Calculated properties

| formula | system | method | remark | result |
|---|---|---|---|---|
| reduced-density amorphous InGaZnO$_{4}$ (ρ = 5.53 g cm⁻³) | In atom (neighbours O at 2.05, 2.09, 2.10, 2.20 and 2.23 Å; nearest metal Ga at 3.07 Å; 3.52 Å from the defect) at interstitial H (charge 0; as H on metal; nearest metals Zn at 1.7 Å, Zn at 1.7 Å, Ga at 3.0 Å, Zn at 3.3 Å and In at 3.4 Å) | DFT-r2SCAN | a learned potential made the glass; the structure isn't a minimum in HSE06; this form is never the stable one in HSE06 | s-projected atomic spin population (PAW sphere) -0.001 electrons; p-electron spin moment of the atom within its PAW sphere -0.001 electrons; d-projected spin population within the atomic PAW sphere 0.000 electrons |
| amorphous 1:1:2 indium-gallium-zinc oxide | In atom (neighbours O at 2.09, 2.14, 2.15, 2.24 and 2.27 Å; nearest metal Zn at 2.83 Å; 2.19 Å from the defect) at an O vacancy (charge +1; the missing O was bonded to 1 In, 1 Ga and 2 Zn; nearest metals Zn at 1.8 Å, Ga at 1.9 Å, In at 2.2 Å, Zn at 2.4 Å and In at 3.4 Å) | DFT-r2SCAN | a learned potential made the glass; it may ionize in a larger cell; this form is never the stable one in HSE06 | s-projected atomic spin population (PAW sphere) 0.007 electrons; p-electron spin moment of the atom within its PAW sphere 0.010 electrons; d-projected spin population within the atomic PAW sphere 0.007 electrons |
| amorphous 1:3:6 indium-gallium-zinc oxide | Ga atom (neighbours O at 1.84, 1.85 and 1.86 Å; nearest metal Zn at 2.62 Å; 3.08 Å from the defect) with the most spin in its sphere at an O vacancy holding one H (charge 0; as H on metal; the missing O was bonded to 2 Ga and 2 Zn; nearest metals Zn at 1.8 Å, Zn at 2.2 Å, Ga at 2.7 Å, Ga at 3.1 Å and Ga at 3.4 Å) | LAK on r2SCAN geometries | a learned potential made the glass; this form is never the stable one in HSE06 | s-projected atomic spin population (PAW sphere) 0.118 electrons; p-electron spin moment of the atom within its PAW sphere 0.105 electrons; d-projected spin population within the atomic PAW sphere 0.009 electrons |
| amorphous Ga-Zn mixed oxide with a molar Ga-to-Zn ratio of 5:1 | O atom (neighbours Ga at 1.84 Å (which has 4 O), Ga at 1.91 Å (3 O), Ga at 2.00 Å (5 O); 3.38 Å from the defect) at an O vacancy holding one H (charge 0; as H on metal; the missing O was bonded to 3 Ga; nearest metals Ga at 1.8 Å, Ga at 2.0 Å, Ga at 2.1 Å, Ga at 3.2 Å and Ga at 3.4 Å) | LAK on r2SCAN geometries | a learned potential made the glass; it may ionize in a larger cell; this form is never the stable one in HSE06 | s-projected atomic spin population (PAW sphere) 0.007 electrons; p-electron spin moment of the atom within its PAW sphere 0.045 electrons |
| amorphous 1:1:4 indium-gallium-zinc oxide | In atom (neighbours O at 2.09, 2.11, 2.24, 2.34 and 2.49 Å; nearest metal Zn at 2.94 Å; 1.93 Å from the defect) with the most spin in its sphere at an O vacancy (charge +1; the missing O was bonded to 1 In, 1 Ga and 1 Zn; nearest metals In at 1.9 Å, Zn at 2.2 Å, Ga at 2.8 Å, Zn at 3.1 Å and Zn at 3.3 Å) | DFT-r2SCAN | a learned potential made the glass; it may ionize in a larger cell; this form is never the stable one in HSE06 | s-projected atomic spin population (PAW sphere) 0.123 electrons; p-electron spin moment of the atom within its PAW sphere 0.052 electrons; d-projected spin population within the atomic PAW sphere 0.004 electrons |
| amorphous 1:2:1 indium-gallium-zinc oxide | In atom (neighbours O at 2.06, 2.09, 2.17, 2.19 and 2.24 Å; nearest metal Ga at 2.71 Å; 4.98 Å from the defect) at an O vacancy (charge +1; the missing O was bonded to 1 Ga and 3 Zn; nearest metals Zn at 1.8 Å, Zn at 1.8 Å, Zn at 2.1 Å, Ga at 2.7 Å and In at 3.5 Å) | HSE06 on r2SCAN geometries | a learned potential made the glass; it may ionize in a larger cell; this form is never the stable one in HSE06 | s-projected atomic spin population (PAW sphere) 0.004 electrons; p-electron spin moment of the atom within its PAW sphere 0.001 electrons; d-projected spin population within the atomic PAW sphere 0.000 electrons |
| amorphous 4:2:3 indium-gallium-zinc oxide | O atom (neighbours Ga at 1.85 Å (which has 3 O), Zn at 2.03 Å (5 O), Zn at 2.07 Å (4 O), Zn at 2.22 Å (5 O); 3.2 Å from the defect) at an O vacancy (charge +1; the missing O was bonded to 1 In, 1 Ga and 2 Zn; nearest metals Ga at 1.9 Å, Zn at 2.2 Å, Zn at 2.2 Å, In at 2.9 Å and Ga at 3.2 Å) | HSE06 on r2SCAN geometries | a learned potential made the glass; this form is never the stable one in HSE06 | s-projected atomic spin population (PAW sphere) 0.005 electrons; p-electron spin moment of the atom within its PAW sphere 0.078 electrons |
| glassy Ga$_{2}$O$_{3}$ | O atom (neighbours Ga at 1.82 Å (which has 3 O), Ga at 1.93 Å (5 O), Ga at 1.96 Å (6 O); 3.02 Å from the defect) at an O vacancy (charge +1; the missing O was bonded to 2 Ga; nearest metals Ga at 1.8 Å, Ga at 1.9 Å, Ga at 2.6 Å, Ga at 3.6 Å and Ga at 3.6 Å) | LAK on r2SCAN geometries | a learned potential made the glass; the structure isn't a minimum in HSE06; this form is never the stable one in HSE06 | s-projected atomic spin population (PAW sphere) 0.005 electrons; p-electron spin moment of the atom within its PAW sphere 0.105 electrons |
| amorphous 1:4:1 indium-gallium-zinc oxide | O atom (neighbours Ga at 1.87 Å (which has 4 O), In at 2.11 Å (3 O), In at 2.17 Å (5 O); 3.24 Å from the defect) at an O vacancy (charge +1; the missing O was bonded to 1 In and 2 Ga; nearest metals In at 1.6 Å, Ga at 2.6 Å, Ga at 3.1 Å, Zn at 3.3 Å and Ga at 3.4 Å) | DFT-r2SCAN | a learned potential made the glass; this form is never the stable one in HSE06 | s-projected atomic spin population (PAW sphere) 0.007 electrons; p-electron spin moment of the atom within its PAW sphere 0.040 electrons |
| amorphous Ga-Zn mixed oxide with a molar Ga-to-Zn ratio of 1:1 | O atom (neighbours Ga at 1.85 Å (which has 4 O), Zn at 1.93 Å (3 O), Zn at 2.07 Å (4 O), Zn at 2.14 Å (4 O); 2.88 Å from the defect) at interstitial H (charge 0; as H on metal; nearest metals Zn at 1.7 Å, Zn at 1.9 Å, Ga at 3.1 Å, Zn at 3.4 Å and Ga at 3.6 Å) | LAK on r2SCAN geometries | a learned potential made the glass; the structure isn't a minimum in HSE06; this form is never the stable one in HSE06 | s-projected atomic spin population (PAW sphere) 0.002 electrons; p-electron spin moment of the atom within its PAW sphere 0.051 electrons |
| amorphous 10:1:1 indium-gallium-zinc oxide | O atom (neighbours Ga at 1.84 Å (which has 3 O), In at 2.09 Å (5 O), In at 2.27 Å (6 O); 2.98 Å from the defect) at an O vacancy (charge +1; the missing O was bonded to 2 Ga and 1 Zn; nearest metals Ga at 1.8 Å, Ga at 1.9 Å, Zn at 2.1 Å, Ga at 3.2 Å and In at 3.5 Å) | DFT-r2SCAN | a learned potential made the glass; it may ionize in a larger cell; this form is never the stable one in HSE06 | s-projected atomic spin population (PAW sphere) 0.005 electrons; p-electron spin moment of the atom within its PAW sphere 0.059 electrons |
| amorphous 2:2:1 indium-gallium-zinc oxide | Ga atom (neighbours O at 1.85, 1.86, 1.86 and 1.90 Å; nearest metal In at 2.82 Å; 2.33 Å from the defect) at interstitial H (charge 0; as H on metal; nearest metals In at 2.3 Å, Ga at 2.3 Å, In at 2.4 Å, Ga at 2.4 Å and Ga at 2.9 Å) | DFT-r2SCAN | a learned potential made the glass; this form is never the stable one in HSE06 | s-projected atomic spin population (PAW sphere) -0.004 electrons; p-electron spin moment of the atom within its PAW sphere -0.005 electrons; d-projected spin population within the atomic PAW sphere 0.002 electrons |